Simulation summary

Task: estimate the HSE06 result for the (110) surface of Tl4InBr5 (I4/m) (7.3 Å film).
Answer: ionization energy 5.45 eV

Q: What does r2SCAN+SOC give for La2WN4(001) surface (Fddd, no. 70) (film thickness 13.1 Å)?
A: The ionization energy is 5.11 eV.

Q: What does HSE06 give for Tl2PtCl6(111) surface (Fm-3m, no. 225) (film thickness 22.4 Å)?
A: The ionization energy is 7.64 eV.

Task: estimate the HSE03 result for SnGe2SeTe2(010) surface (Cm, no. 8) (film thickness 4.2 Å).
Answer: ionization energy 4.72 eV

Q: What does WC give for LaPbSbO6(11-20) surface (P312, no. 149) (film thickness 5.5 Å)?
A: The ionization energy is 6.80 eV.

Task: estimate the PBEsol+D3(BJ) result for a freestanding sheet of In7GaSe5S3 (Pm, no. 6) (2-layer stack) (remark: doubtful).
Answer: ionization energy 5.54 eV

Task: estimate the optPBE-vdW result for the (110) surface of K3NbSe2Te2 (Fmm2) (20.2 Å film).
Answer: ionization energy 5.30 eV

Q: What does vdW-DF-cx give for Rb4Au2O(010) surface (C2/m, no. 12) (film thickness 10.8 Å)?
A: The ionization energy is 2.53 eV.

Task: estimate the r2SCAN+D3(BJ)-ATM result for the (010) surface of BaCaC2O6 (P21/m) (5.2 Å film).
Answer: ionization energy 6.26 eV

Task: estimate the HSE06 result for trirutile Ta2VO6(100) surface (film thickness 4.8 Å) (remark: not the ground state).
Answer: ionization energy 6.48 eV

Experimentally, ZnTe (F-43m) has an ionisation energy of 5.79 eV.
Task: estimate the r2SCAN result for ZnTe(10-10) surface (P6_3mc, no. 186) (film thickness 11.1 Å).
Answer: ionization energy 5.36 eV

Task: estimate the HSE06 result for ScCuSe2(11-20) surface (P3m1, no. 156) (film thickness 11.7 Å).
Answer: ionization energy 5.51 eV

Task: estimate the PBEsol result for a neutral sulfur-on-platinum antisite defect (next to 1 S and 5 Se) in a sheet of Pt2SSe3 (24-atom supercell).
Answer: ionization energy 5.35 eV

Task: estimate the r2SCAN+D3(BJ) result for cubic Mg2Ge(111) surface (film thickness 14.7 Å).
Answer: ionization energy 3.31 eV

Q: What does r2SCAN give for BaLaAgS3(010) surface (P2_1/m, no. 11) (film thickness 8.5 Å)?
A: The ionization energy is 4.78 eV.

Q: What does mBEEF give for Cd3SSeTe(10-10) surface (P6_3mc, no. 186) (film thickness 7.5 Å)?
A: The ionization energy is 5.62 eV.

Q: What does HSE06 give for Ag2SiTe3(010) surface (Cc, no. 9) (film thickness 19.9 Å)?
A: The ionization energy is 5.47 eV.

Task: estimate the r2SCAN+D3(BJ) result for NaC(010) surface (Immm, no. 71) (film thickness 16.2 Å).
Answer: ionization energy 5.42 eV

Q: What does WC give for HgTlCl(100) surface (P4/nmm, no. 129) (film thickness 8.7 Å)?
A: The ionization energy is 5.20 eV.

Task: estimate the vdW-DF-C09 result for a freestanding sheet of Hf2ZrS2Se4 (C2/m, no. 12) (2-layer stack).
Answer: ionization energy 5.76 eV

Task: estimate the PBEsol result for Cs2NaTiF6(110) surface (Fm-3m, no. 225) (film thickness 6.2 Å).
Answer: ionization energy 1.89 eV

Q: What does TASK give for a freestanding sheet of Sn3Ge2S2Se8 (Cm, no. 8) (2-layer stack) (remark: doubtful)?
A: The ionization energy is 6.26 eV.

Task: estimate the HSE06 result for Cs2NiH4(100) surface (I4/mmm, no. 139) (film thickness 6.1 Å).
Answer: ionization energy 3.98 eV

Q: What does rev-vdW-DF2 give for the (11-20) surface of LiBa2AgP2 (P-6m2) (11.1 Å film)?
A: The ionization energy is 3.47 eV.

Q: What does r2SCAN give for a freestanding sheet of Cu2CrS4?
A: The ionization energy is 5.56 eV.

Q: What does HISS give for Cd3ZnS3Se(010) surface (Cm, no. 8) (film thickness 10.2 Å)?
A: The ionization energy is 6.88 eV.

Q: What does HSE12s give for Na2PdH6(111) surface (Fm-3m, no. 225) (film thickness 8.3 Å)?
A: The ionization energy is 6.41 eV.

Task: estimate the r2SCAN result for BeP2(001) surface (P4_12_12, no. 92) (film thickness 12.7 Å).
Answer: ionization energy 5.61 eV

Task: estimate the PBEsol+D3 result for a sheet of Sn3TeSe8 (R-3m) (2 layers).
Answer: ionization energy 5.52 eV

Q: What does PBEsol give for the (110) surface of CdZnS2 (Pmc21) (6.8 Å film)?
A: The ionization energy is 5.94 eV.

Q: What does PBEsol give for IrPTe(001) surface (P2_1/c, no. 14) (film thickness 12.1 Å)?
A: The ionization energy is 4.77 eV.

Q: What does TM give for sulfur incorporated on the selenium sublattice in a sheet of ScAgP2Se6 (1-in-18 replacement)?
A: The ionization energy is 5.76 eV.